Within AM05, nickel antimonide (NiSb) [F-43m] (remark: doubtful: it includes the strain energy of another functional's geometry) is found to have an energy difference ΔE with respect to the P63/mmc phase of 564.5 meV per atom.